## adsorbate-free Mo (110) facet, surface Mo atom (bonded to 10 Mo, and to Ti and Cl of the adsorbate; level with the adsorbate-free surface's top heavy atom; one of 3 alike) beside the adsorbed product of the step TiCl4 → TiCl3* + Cl*, coverage 0.89 per nm²
RPBE ΔSCF on r²SCAN+rVV10 geometries results
remark: its lab check passed, but had no case like this; the product may have lower forms
core-level Mo 3d5/2 binding energy (from the Fermi level, calibrated to one measured line): 227.66 eV
core-level Mo 3d5/2 binding-energy shift (relative to the substrate's own line): -0.24 eV